First-principles data

PdAuSn$_6$Sb$_2$, (100) thin film, about 12 Å thick, orientation given in the ordered crystal's axes, with lead in place of the outermost tin
functional: BEEF-vdW
calculated band gap: 0.00 eV

PbMnBr4 (P2/m)
functional: r2SCAN+rVV10
calculated band gap: 3.05 eV

Sc2SbTe (R-3m), (11-20) surface, 8.2 Å film
functional: HISS
calculated band gap: 0.00 eV

Nb$_8$Ir(010) surface (Fmmm, no. 69), t$_{film}$ = 9.7 Å
functional: PBEsol+DMFT
calculated band gap: 0.00 eV

ScGeO, (100) thin film, about 7 Å thick, orientation given in the ordered crystal's axes, with lanthanum in place of the outermost scandium
functional: HSE06
calculated band gap: 0.00 eV

Ta$_4$NbGe$_3$(100) surface (I4/mcm, no. 140), t$_{film}$ = 10.1 Å
functional: HISS
calculated band gap: 0.00 eV

MgAg2Zn (Fm-3m), (110) surface, 6.8 Å film
functional: HSE06
calculated band gap: 0.00 eV

MgRuGa(110) surface (I4mm, no. 107), t$_{film}$ = 13.5 Å
functional: HSEsol+SOC
calculated band gap: 0.00 eV

YMnGe(100) surface (P4/nmm, no. 129), t$_{film}$ = 11.8 Å
functional: PBEsol
calculated band gap: 0.00 eV

SrLa$_2$S$_2$F$_4$(100) surface (I4/mmm, no. 139), t$_{film}$ = 8.0 Å
functional: HISS
calculated band gap: 3.92 eV

Fe$_4$ZnGa (C2/m, no. 12)
functional: HISS
calculated band gap: 0.00 eV

Ti$_3$MoS$_4$Se$_2$Te$_2$ (Cm, no. 8)
functional: HSE06+D3(BJ)
calculated band gap: 0.27 eV